First-principles data

[LAK on r2SCAN geometries] amorphous In-Ga-Zn oxide (In:Ga:Zn = 4:1:1), O atom (neighbours In at 2.19 Å (which has 6 O), In at 2.25 Å (6 O), In at 2.32 Å (5 O), In at 2.35 Å (5 O); 2.6 Å from the defect) at an O vacancy (charge +1; the missing O was bonded to 3 In; nearest metals In at 1.8 Å, In at 2.3 Å, In at 2.7 Å, In at 3.8 Å and In at 3.9 Å) (remark: not checked against measurements; a learned potential made the glass; it may ionize in a larger cell; this form is never the stable one in HSE06): isotropic ¹⁷O hyperfine coupling = -93.0 MHz, principal ¹⁷O hyperfine value (smallest in size) = -82.0 MHz, principal ¹⁷O hyperfine value (middle in size) = -82.0 MHz, principal ¹⁷O hyperfine value (largest in size) = -115 MHz
[r2SCAN+rVV10 on rescaled PBEsol geometries] copper (Cu) (Fm-3m), adsorbed atomic N on the (111) surface, stepped (332) slab, no reconstruction, step type: B (close-packed, triangular microfacet), terrace width: 11.7 Å, line density: 1 N per 7.6 Å of step, site: step, N–Cu bonds: 1 foot + 2 edge + 2 terrace (remark: not checked against measurements): energy relative to its best terrace site = -0.31 eV
[hybrid DFT (HSE06)] wurtzite aluminum nitride (P6_3mc), O_i center, charge -1, spin 1/2, about Cs symmetry, nucleus: O with 3 Al at 1.73 to 1.96 Å, part of the defect, 2.03 Å from the atom with the most spin (remark: this charge is never the stable one): principal ¹⁷O hyperfine value (smallest in size) = -53.9 MHz, principal ¹⁷O hyperfine value (middle in size) = -54.4 MHz, principal ¹⁷O hyperfine value (largest in size) = -176 MHz, core-polarization part of the isotropic ¹⁷O hyperfine coupling = 33.7 MHz
[r2SCAN with HSE06 band edges] tetragonal zirconium dioxide, F_O center (remark: a further charge may be stable; this method missed its lab check): highest stable charge = 1 e, lowest stable charge = -1 e
[r2SCAN+SOC + Boltzmann transport with a constant mean free path] silver subfluoride (Ag2F), after r2SCAN structural relaxation (remark: the same calculation in r2SCAN missed its lab check; so anisotropic that a polycrystal's value can lie far from the mean): apparent carrier density from the size of the mean Hall coefficient at 295 K = 3.19 ×10²² cm⁻³, Hall mobility at 295 K per nm of mean free path = 0.833 cm²/(V s)
[optB88-vdW//rev-vdW-DF2] reaction CN* → C* + N* on N/Ti-terminated TiN(100) (remark: the same calculation in rev-vdW-DF2 missed its lab check; a much lower path may exist): activation barrier from the adsorbed reactant = 3.56 eV
[CCSD(T)//PBE0-D3(BJ)] gas-phase reaction BiBr → Bi + Br (remark: not checked against measurements; spin-orbit coupling is treated only roughly): bond dissociation enthalpy at 298 K = 239.4 kJ/mol
[detailed balance with unit sticking on r2SCAN+rVV10//rev-vdW-DF2] O2 adsorbed on Mo/Si-terminated tetragonal MoSi2(110) (remark: the same calculation in rev-vdW-DF2 missed its lab check on binding energies; some starts fell apart, so it may be short-lived): log10 of the desorption rate constant in s⁻¹ (200 °C) = -11.5, log10 of the desorption rate constant in s⁻¹ (300 °C) = -6.6, log10 of the desorption rate constant in s⁻¹ (400 °C) = -3.2
[hybrid DFT (HSE06)] a-Al2O3 on a-Si3N4, Si atom (bonded to 2 O at 1.59 to 1.69 Å and 2 N at 1.66 to 1.77 Å; 1.6 Å into the amorphous Si3N4 from the interface) in a stack (remark: one small model of the interface): intrinsic-atomic-orbital (IAO) charge of Si (ground state) = 1.66 e
[LAK on r2SCAN geometries] a-InGaZnO4, O atom (bonded to 3 In and 1 Ga at 2.03 to 2.50 Å), defect-free quenched configuration #4 (remark: such values missed their lab check; a learned potential made the glass): quadrupole coupling C_Q of ¹⁷O = 4.74 MHz
[rev-vdW-DF2] surface-hydroxylated α-Al2O3(0001) with bridge-bonded OH at an areal density of 15.3 nm⁻², band of the O-H stretch of OH bonded to two Al (the lower in wavenumber of 2 such; 3 modes per cell) at the reacting site before the step O-H* + MoF6 → O-MoF5* + HF, lateral cell size 1.4 nm² (remark: not checked against measurements): infrared intensity (per cell, field normal to the surface) = 19 km/mol
[DFT (r2SCAN)] polar orthorhombic (Pca21) Hf0.5Zr0.5O2 with Mg on 6.25% of the cation sites and compensating vacancies on 3.12% of the O sites, (111) film at +2% biaxial strain, one quasi-random Hf15Zr15Mg2O62 cell (remark: not checked against measurements): lattice constant a = 5.286 Å, lattice constant b = 5.101 Å, lattice constant c = 5.103 Å
[rev-vdW-DF2//r2SCAN+rVV10] HfCl4 adsorbed on bare anatase TiO2(101), coverage 0.86 per nm², intact (remark: not checked against measurements): adsorption energy (negative if bound) = -2.09 eV
[ωB97M(2)//PBE0-D3(BJ)] the gas-phase reaction W(OEt)5 → W(OH)(OEt)4 + C2H4 (remark: not checked against measurements): reaction enthalpy at 298 K = 64.5 kJ/mol
[DFT-LDA] Er-doped polar orthorhombic Hf0.5Zr0.5O2 (Pca2₁) with Er on 6.25% of cation sites and charge-compensating vacancies on 1.56% of O sites, (111) layer strained biaxially by +2%, random alloy modelled by a single Hf15Zr15Er2O63 SQS, no domain walls, long axis as 1 and polarization direction as 3, fluorite taken as the nonpolar reference (remark: not checked against measurements): elastic constant C44 = 77 GPa, elastic constant C55 = 64 GPa, elastic constant C66 = 103 GPa
[ωB97M-V//r2SCAN+rVV10] PH3 adsorbed on germanium (100)-(2×1) terminated with one H per dimer atom, not dissociated, surface concentration 0.78E14 cm-2 (remark: not checked against measurements): adsorption energy (negative if bound) = -0.31 eV
[rev-vdW-DF2] reaction Ir(cyclo[CCH2CH2CHCHCH2CH2CH])(MeCp)* → Ir(MeCp)* + cyclo[CCH2CH2CHCHCH2CH2CH]* on Ir(211): Ir-C distance in the transition state (breaking bond) = 2.52 Å, magnitude of the transition state's imaginary frequency (rigid slab) = 150 cm-1, net Bader charge on the adsorbate in the transition state = -0.28 e, zero-point correction to the forward barrier = -0.02 eV
[ωB97M-V//ωB97X-D3(BJ)] gas-phase dissociative ionization e⁻ + B(vinyl)Cl2 → BCl2⁺ + C2H3 + 2 e⁻ (remark: not checked against measurements): thermochemical threshold energy at 0 K = 12.26 eV
[DFT (r2SCAN)] Nb solute at the CSL-matched Mo(110)‖Ru(0001) interface, on the Mo site 1.2 Å from the interface, 1 solute atom per 1.05 nm², 15:16 surface cell match, 24.7° rotation, Ru strained by 3% and 0.9% (remark: not checked against measurements; an idealized interface, with no sites tried inside the Ru): segregation energy from a substitutional site in bulk Mo (negative if bound) = -0.08 eV
[CCSD(T)//PBE0-D3(BJ)] gas-phase reaction WO2I → WOI + O (remark: not checked against measurements): reaction enthalpy at 298 K = 684.0 kJ/mol
[DFT (r2SCAN)] zinc(II) oxide (ZnO) (P6_3mc), threading screw (c-type) dislocation, screw dislocation, b = [0001], line parallel to b, lowest-energy core configuration found, dipole cell with cores 19 Å apart (remark: not checked against measurements; the double 6 ring is named only for its starting structure): smallest bond angle (at the core) = 79 degrees, largest bond angle (at the core) = 162 degrees, lowest change in an atom's Voronoi volume from the bulk (at the core) = -9.1 %, highest change in an atom's Voronoi volume from the bulk (at the core) = 17.6 %
[ωB97M-V//ωB97X-D3(BJ)] the gas-phase dissociative ionization e⁻ + RhCl(CO)3 → RhCl(CO)2 + CO⁺ + 2 e⁻ (remark: not checked against measurements): thermochemical threshold energy at 0 K = 15.50 eV
[transition-state theory on PBE0-D3(BJ)] gas-phase reaction Cr(acac)3 + H2O → Cr(OH)(acac)2 + Hacac, acac: acetylacetonato (remark: not checked against measurements; the saddle lies below the separated products; the barrier from the reactants' complex may be much higher): log10 of the rate per molecule in s⁻¹ under 100 Pa of the co-reactant (200 °C) = -7.2, log10 of the rate per molecule in s⁻¹ under 100 Pa of the co-reactant (300 °C) = -5.4, log10 of the rate per molecule in s⁻¹ under 100 Pa of the co-reactant (400 °C) = -4.1
[B3LYP-D4/C-PCM] oxidation of the Ge–H bond in the SiGe cluster model GeH(SiH3)F–H by HO2⁻ in water, stepwise oxidation mechanism, 3 additional explicit waters, etchant concentration 1 mol/L (remark: this method missed its lab check; ωB97M-V's barriers for Ge and SiGe are far above those from measured etch rates): Gibbs energy rise at 25 °C (between the two points that set ωB97M-V's barrier) = 98.0 kJ/mol